Pd on Ti's site in rutile TiO2 (P42/mnm) was studied in HSE, where its distance from the Pd atom to its nearest neighbour, O (charge 0) equals 1.97 Å, its displacement of the Pd atom from the lattice site (charge 0) equals 0.00 Å, its distance from the Pd atom to its nearest neighbour, O (charge -1) equals 2.02 Å, its displacement of the Pd atom from the lattice site (charge -1) equals 0.00 Å, its distance from the Pd atom to its nearest neighbour, O (charge -2) equals 2.12 Å and its displacement of the Pd atom from the lattice site (charge -2) equals 0.00 Å.

A Pd substitutional on Ga in α-Ga$_2$O$_3$ was studied in r²SCAN (remark: this charge state isn't settled), where its distance from the Pd atom to its nearest neighbour, O (charge +2) equals 1.98 Å and its displacement of the Pd atom from the lattice site (charge +2) equals 0.15 Å.

Within DD-RSH-CAM, a Pd substitutional on Si in sinoite (Si$_2$ON$_2$) is found to have a distance from the Pd atom to its nearest neighbour, O (charge -1) of 1.92 Å, a displacement of the Pd atom from the lattice site (charge -1) of 0.43 Å, a distance from the Pd atom to its nearest neighbour, O (charge -2) of 2.01 Å, a displacement of the Pd atom from the lattice site (charge -2) of 0.41 Å, a distance from the Pd atom to its nearest neighbour, O (charge -3) of 2.03 Å and a displacement of the Pd atom from the lattice site (charge -3) of 0.70 Å.

A Pd interstitial in B-Ta$_2$O$_5$ was studied in DD-RSH-CAM, where its distance from the Pd atom to its nearest neighbour, O (charge +4) equals 1.90 Å, its distance from the Pd atom to its nearest neighbour, O (charge +3) equals 1.94 Å, its distance from the Pd atom to its nearest neighbour, O (charge +2) equals 2.09 Å, its distance from the Pd atom to its nearest neighbour, O (charge +1) equals 2.05 Å and its distance from the Pd atom to its nearest neighbour, O (charge 0) equals 1.98 Å.

A Pd interstitial in HfO$_2$ (Pca2$_1$, no. 29) was studied in HSE, where its distance from the Pd atom to its nearest neighbour, O (charge +4) equals 1.93 Å, its distance from the Pd atom to its nearest neighbour, O (charge +2) equals 1.93 Å, its distance from the Pd atom to its nearest neighbour, O (charge +1) equals 2.03 Å, its distance from the Pd atom to its nearest neighbour, O (charge 0) equals 2.16 Å, its distance from the Pd atom to its nearest neighbour, O (charge -2) equals 2.29 Å and its distance from the Pd atom to its nearest neighbour, O (charge -4) equals 2.12 Å.

A Pd substitutional on Y in cubic Y$_2$O$_3$ (lattice site of multiplicity 8 and Wyckoff letter a, bonded to 6 O, bond lengths averaging 2.28 Å) was studied in HSE, where its distance from the Pd atom to its nearest neighbour, O (charge -3) equals 2.09 Å and its displacement of the Pd atom from the lattice site (charge -3) equals 1.29 Å.